Computed values

Q: What does r2SCAN+rVV10 give for CsTlIn$_2$Te$_4$ (space group #15)?
A: The volume is 40.9 Å³ per atom.